MoOI₄(ads) → MoI₄(ads) + O(ads) on hexagonal MoSi₂(101̄1) (Si termination) by harmonic transition-state theory on optB88-vdW//rev-vdW-DF2 (remark: the same calculation in rev-vdW-DF2 missed its lab check on barriers; the surface itself rearranges; the saddle has no imaginary mode on a rigid slab; further bonds break past the saddle) → common logarithm of the rate constant of the back reaction in s⁻¹ per site, at 300 °C and unit coverages 4.8
splitting of AlH(CH₃)F* into AlHF* + CH₃* on the mixed aluminum/rhodium-terminated RhAl(110) surface by harmonic transition-state theory on RPBE//rev-vdW-DF2 (remark: a bond is so stretched that an adsorbate may be little more than its pieces) → common logarithm of the rate constant of the back reaction in s⁻¹ per site, at 300 °C and unit coverages 9.0
the reaction Co(tmeda)Cl2* + Al* → Co(tmeda)Cl* + AlCl* on Al/Co-terminated CoAl(110), tmeda: tetramethylethylenediamine by harmonic transition-state theory on RPBE//rev-vdW-DF2 (remark: the path may rise further; only an estimate, as no saddle converged; further bonds break past the saddle) → common logarithm of the rate constant of the back reaction in s⁻¹ per site, at 300 °C and unit coverages -9.3
decomposition of adsorbed Al(CH₃)₃ to adsorbed Al(CH₃)₂ and adsorbed CH₃ on the Co(0001) surface by harmonic transition-state theory on r²SCAN+rVV10//rev-vdW-DF2 (remark: the same calculation in rev-vdW-DF2 missed its lab check on barriers; it probably has a faster way to split; no saddle, as the path falls straight to the products; a reactant or product has no intact minimum) → common logarithm of the rate constant of the back reaction in s⁻¹ per site, at 300 °C and unit coverages 8.5
cyclo[CH₂CH₂CH₂CHCH]* → cyclo[CH₂CH₂CHCHCH]* + H* on the Al-terminated (110) surface of Al₃Ta by harmonic transition-state theory on optB88-vdW//rev-vdW-DF2 (remark: the same calculation in rev-vdW-DF2 missed its lab check on barriers; a lower minimum than the products' lies just after the saddle) → common logarithm of the rate constant of the back reaction in s⁻¹ per site, at 300 °C and unit coverages 4.6
the reaction BH3* → BH2* + H* on Rh(111) precovered with 1.3 acac per nm², 1.57 nm² cell, acac: acetylacetonate by harmonic transition-state theory on rev-vdW-DF2 (remark: this method missed its lab check on clean surfaces' barriers; a bond is so stretched that an adsorbate may be little more than its pieces) → common logarithm of the rate constant of the back reaction in s⁻¹ per site, at 300 °C and unit coverages 11.0
reaction H₂O* + F* → HF* + OH* on Al-terminated θ-CuAl₂(001) by harmonic transition-state theory on r²SCAN+rVV10//rev-vdW-DF2 (remark: the same calculation in rev-vdW-DF2 missed its lab check on barriers; a lower minimum than the products' lies just after the saddle) → common logarithm of the rate constant of the back reaction in s⁻¹ per site, at 300 °C and unit coverages 12.7
the reaction Ta(NH2)Br4* → TaBr4* + NH2* on N-terminated ε-TaN(10-11) by harmonic transition-state theory on RPBE//rev-vdW-DF2 (remark: only an estimate, as no saddle converged; a reactant or product has no intact minimum) → common logarithm of the rate constant of the back reaction in s⁻¹ per site, at 300 °C and unit coverages -2.5
cleavage of a bond to Cl in SiCl₃N(C(CH₃)(NCH₃))(CH₃)* forming SiCl₂N(C(CH₃)(NCH₃))(CH₃)* and Cl* on CoSi(100) terminated by a mixed Co/Si layer by harmonic transition-state theory on RPBE//rev-vdW-DF2 (remark: DFT didn't follow the whole path) → common logarithm of the rate constant of the back reaction in s⁻¹ per site, at 300 °C and unit coverages -5.2, base-10 logarithm of the reactive sticking coefficient at 300 °C -16.6
reaction SiCl₂F₂(a) → SiClF₂(a) + Cl(a) on PtSi(011), Si termination, b < a < c axis convention by harmonic transition-state theory on RPBE//rev-vdW-DF2 → common logarithm of the rate constant of the back reaction in s⁻¹ per site, at 300 °C and unit coverages -4.9, base-10 logarithm of the reactive sticking coefficient at 300 °C -12.0
Al(CH₃)Cl₂* → Al(CH₃)Cl* + Cl* on Mo(110) by harmonic transition-state theory on r²SCAN+rVV10//rev-vdW-DF2 (remark: the same calculation in rev-vdW-DF2 missed its lab check on barriers; a pose with a barely broken bond is lower; no saddle, as the path falls straight to the products; a reactant or product has no intact minimum; further bonds break past the saddle) → common logarithm of the rate constant of the back reaction in s⁻¹ per site, at 300 °C and unit coverages 13.1
Co(CH₂CHCH₂)(CO)₃* + H* -> Co(CO)₃* + CH₃CHCH₂* step on the Si-terminated CoSi₂(111) slab by harmonic transition-state theory on rev-vdW-DF2 (remark: this method missed its lab check on barriers; the path may rise further; a lower path, on which other bonds change too, may exist; only an estimate, as no saddle converged) → common logarithm of the rate constant of the back reaction in s⁻¹ per site, at 300 °C and unit coverages -7.8